Simulation summary

When FeRh4Zn2Sn in P4/mmm, tetragonal is calculated with GGA-PBEsol, the mean atomic volume is 13.9 Å3/atom.